DFT results

Calculations on cubic BiF₃ with LDA yield a calculated Eg^dir of 4.158 eV.